| Formula | Case | Functional | Remark | net atomic charge of B from Bader analysis, defect charge state -3 [e] |
|---|---|---|---|---|
| beta-silicon nitride | B at an interstitial site (B_i) | r2SCAN meta-GGA | the guest may have taken a host atom's site | -1.74 |